{"compound": "Y2ZnAl", "space_group": "P4/mmm", "method": "SevenNet-l3i5 (machine-learned potential)", "V/N [Å³ per atom]": 23.3}
{"compound": "Mg3Ru2Ga3", "space_group": "P-62m", "system": "Co substituting for Ru (Co(Ru)), 1/6 substitution", "method": "PBEsol", "DOS near E_F (about ±0.4 eV) [states/eV per atom]": 0.503}
{"compound": "InGaSe3 (010) surface", "space_group": "Cc", "system": "d_slab = 17.9 Å", "method": "HISS", "EA [eV]": 4.43}
{"compound": "LaScP2", "system": "(11-20) film, about 12 Å thick (on the ordered crystal's own axes), with Lu for the outermost La", "method": "HSE06", "DOS near E_F (about ±0.2 eV) [states/eV per atom]": 0.121}
{"compound": "Pt5NiAs", "space_group": "Pmmm", "system": "Pb substituting for As (Pb(As)), 1/4 substitution", "method": "optPBE-vdW", "remark": "doubtful: it includes the strain energy of another functional's geometry", "substitutional energy [eV]": 1.04}
{"compound": "BeCd3S2Te2 (11-20) surface", "space_group": "R3m", "system": "d_slab = 10.5 Å", "method": "SevenNet-l3i5 (machine-learned potential)", "surface energy σ [J/m^2]": 0.19}
{"compound": "Mg7YZn5", "space_group": "Cm", "system": "neutral Mg vacancy (next to 6 Mg, 2 Y and 4 Zn), 26-atom cell", "method": "HSE06", "DOS near E_F (about ±0.4 eV) [states/eV per atom]": 0.331}
{"compound": "NbWMo2C2 (001) surface", "space_group": "P2_1", "system": "d_slab = 6.1 Å", "method": "r2SCAN", "surface energy σ [J/m^2]": 3.28}
{"compound": "Mg2HfZrN4", "space_group": "P2/m", "system": "Ga substituting for Mg (site 1 of 2), 1 in 8", "method": "optB88-vdW", "remark": "doubtful: it includes the strain energy of another functional's geometry", "substitutional energy [eV]": 2.97}
{"compound": "Cd5STe4", "space_group": "Cm", "system": "neutral Cu interstitial defect (Cu(i)), 30-atom supercell, elemental reference states", "method": "r2SCAN", "formation energy E_f [eV]": 1.72}
{"compound": "La2Au2Al", "space_group": "P4/mbm", "system": "neutral Au vacancy, 30-atom cell", "method": "PBEsol", "DOS near E_F (about ±0.4 eV) [states/eV per atom]": 0.766}
{"compound": "La2Rh4AgAs3", "space_group": "C222", "system": "Cu substituting for Rh (Cu(Rh)) (site 2 of 3), 1/12 substitution", "method": "PBEsol", "substitutional energy [eV]": 1.16}
{"compound": "Pb4Hf3TiO12", "space_group": "Pm", "system": "Al substituting for Pb (Al(Pb)) (site 2 of 3), dopant: Al, 12.5%", "method": "r²SCAN+rVV10", "total spin moment m_s of the cell [μ_B]": 1, "largest atomic spin magnetic moment [μ_B]": 0.679}
{"compound": "Pd6Sn2Te", "space_group": "P-62m", "system": "neutral Sn monovacancy (V(Sn)), periodic cell with 27 atoms", "method": "r2SCAN", "mean radial displacement of the defect's first coordination shell (positive outward) [angstrom]": -0.075, "largest host-atom relaxation distance [angstrom]": 0.411}
{"compound": "Ti3Rh", "space_group": "Cmcm", "system": "(001) surface, 8.8 Å film", "method": "rev-vdW-DF2", "DOS near E_F (about ±0.2 eV) [states/eV per atom]": 1.291}
{"compound": "Mg2Zn3SSe4", "space_group": "Cm", "system": "(010) surface, 6.0 Å film", "method": "HSEsol", "remark": "doubtful: it includes the strain energy of another functional's geometry", "surface energy σ [J/m^2]": 0.52}
{"compound": "AuSb2F12", "space_group": "P-1", "system": "neutral Cu interstitial, 30-atom cell", "method": "HSE06+D3(BJ)", "DOS near E_F (about ±0.4 eV) [states/eV per atom]": 0.047, "spin polarisation of the electronic states near the Fermi level [%]": -43.28, "total spin moment m_s of the cell [μ_B]": 1, "largest atomic spin magnetic moment [μ_B]": 0.733}
{"compound": "Hf3Rh2CuGaAl2 (010) surface", "space_group": "Amm2", "system": "d_slab = 6.2 Å", "method": "HISS", "work function φ [eV]": 4.27}
{"compound": "Mg2Y3 (110) surface", "space_group": "P4/mmm", "system": "d_slab = 10.4 Å", "method": "r2SCAN", "surface energy σ [J/m^2]": 1.00}
{"compound": "Pt3Sb2 (110) surface", "space_group": "Ibam", "system": "d_slab = 11.1 Å", "method": "r2SCAN", "mean NN distance [angstrom]": 2.595, "height difference between the highest and lowest nuclei in the film [angstrom]": 10.13, "separation of the closest pair of atoms [angstrom]": 2.541}
{"compound": "Mg3Y", "space_group": "Pm-3m", "system": "neutral Y-on-Mg antisite, 32-atom cell", "method": "r2SCAN", "mean radial displacement of the defect's first coordination shell (positive outward) [angstrom]": 0.047, "largest host-atom relaxation distance [angstrom]": 0.072}
{"compound": "Y3LuN2Bi2", "space_group": "Imma", "method": "PBEsol", "V/N [Å³ per atom]": 22.4}
{"compound": "Li2CaGe (110) surface", "space_group": "Fm-3m", "system": "d_slab = 6.9 Å", "method": "r2SCAN", "work function φ [eV]": 3.39}
{"compound": "In3GaBP2As3", "space_group": "C2", "method": "r2SCAN", "V/N [Å³ per atom]": 22.8}